Calculated properties

| compound | symmetry | system | method | result |
|---|---|---|---|---|
| wurtzite GaN | P63mc | Cd on Ga's site next to interstitial H, charge 0, Cs symmetry | r²SCAN | d(H–N) at the defect 1.025 Å; H...N separation between the hydrogen of the defect and the closest acceptor it points towards 2.199 Å; total spin magnetic moment 0 μ_B |
| zinc-blende ZnSe | F-43m | N on Se's site next to interstitial H, charge 0, C3v symmetry | r²SCAN | length of the H–N bond at the defect center in a supercell of 64 lattice sites with single-k-point sampling 1.024 Å; total spin magnetic moment 0 μ_B |